Calculated properties

Calculations on a neutral Sc vacancy (VSc) in Sc6ReO12 (space group R-3) (38-atom cell) with rMS-RPBEl yield a net magnetic moment of the simulation cell (spin only) of 1 μB and a maximum local spin moment of 0.583 μB.
With HISS, we obtain for Sn3Si5C3Ge5 (space group Pm) a DOS within ~0.4 eV of EF of 0.036 states/eV per atom.
Calculations on a neutral Mg vacancy (VMg) in MgPt6Sn (space group P4/mmm) (32-atom cell, from the pure elements) with r2SCAN+SOC yield a defect formation enthalpy ΔHf of 3.54 eV.
Calculations on Hf3ZrC2N2 (space group C2/m) with PBEsol yield a DOS within ~0.4 eV of EF of 0.231 states/eV per atom.
Calculations on TiPtS4 (space group P-3m1) with r2SCAN yield a DOS within ~0.4 eV of EF of 0.145 states/eV per atom.
Calculations on IrPt8 (space group I4/mmm) with PET-MAD-S 1.6 (machine-learned potential) yield a formation energy of 0.04 eV per atom.
Calculations on Rh2AgZn3 (space group Cmmm) with vdW-DF3-opt1 yield a DOS within ~0.2 eV of EF of 0.166 states/eV per atom.
Calculations on a (0001) surface slab of Rh2Ni3 (about 10 Å thick ({111} on the underlying cubic axes)) with HSE06 yield a magnetic moment per atom of 0.77 μB/atom.
Calculations on a Br dopant on a Te site (Br_Te) (next to 1 V and 2 Zr) in a sheet of ZrVTe4 (1 in 24) with HSE06 (remark: doubtful) yield a net magnetic moment of the simulation cell (spin only) of 10.48 μB.
With r2SCAN+rVV10, we obtain for PbSn2Se2Te (space group P3m1) a hole effective mass mh* harmonically averaged over directions of 0.148 m_e.
With LDA, we obtain for a (101) film of CaCoSb2 (about 8 Å thick (on the ordered crystal's own axes), with P for the outermost Sb) a work function of 4.39 eV.
With TASK, we obtain for the (11-20) ZnAlAsSe surface (space group R3m) (8.0 Å film) a VBM depth below vacuum of 5.95 eV.
Calculations on a Cs dopant on a Ba site (CsBa) (12-fold site) in Ba2Ta2O7 (space group Cmcm) (1 in 8) with HSE06 (remark: doubtful: the moment doesn't fit the electron count, so bands are partly filled on this k-mesh) yield a theoretical largest spacing between adjacent energy levels near the Fermi level of 4.165 eV, a theoretical energy separation between the highest filled and lowest empty states of 0.000 eV, a net magnetic moment of the simulation cell (spin only) of 0.500 μB and a maximum local spin moment of 0.080 μB.
Calculations on a Si dopant on a Ga site (SiGa) in β-GaS (space group P6_3/mmc) (1 in 16) with rVV10 yield a substitutional energy of 1.71 eV.
Calculations on a vanadium dopant on a Nb site in A15 Nb3Si (1 in 24) with r2SCAN-L yield a DOS within ~0.4 eV of EF of 1.089 states/eV per atom.
With LDA, we obtain for a 2D form of Sn2HfSiO6 (space group R3) (2 layers) (remark: doubtful) a VBM depth below vacuum of 5.06 eV.